## rhombohedral MgZn3Se3Te in No. 160
r²SCAN results
lowest optical phonon frequency at Γ (imaginary shown as negative): 35.33 cm^-1

## tetragonal LaPdAsF in No. 129
GGA-PBEsol results
lowest optical phonon frequency at Γ (imaginary shown as negative): 73.81 cm^-1

## tetragonal AgCuZnSiSe4 in No. 82, (100) in-plane biaxial strain of +0.5%
HSE results
lowest optical phonon frequency at Γ (imaginary shown as negative): 51.56 cm^-1

## trigonal Rh3Ag2Sb in No. 164
PET-OMAD-S (machine-learned potential) results
lowest optical phonon frequency at Γ (imaginary shown as negative): 81.81 cm^-1

## orthorhombic Sr3Zn4 in No. 71
GGA-PBEsol results
lowest optical phonon frequency at Γ (imaginary shown as negative): 58.26 cm^-1

## triclinic TlTeH in No. 2
r²SCAN+rVV10 results
remark: doubtful: the result may have an error that comes from the set-up or the analysis
lowest optical phonon frequency at Γ (imaginary shown as negative): -78.68 cm^-1

## tetragonal K2RuO2Cl4 in No. 139
MACE-MPA-0 (machine-learned potential) results
lowest optical phonon frequency at Γ (imaginary shown as negative): -44.03 cm^-1

## hcp lutetium
BLYP results
lowest optical phonon frequency at Γ (imaginary shown as negative): 67.54 cm^-1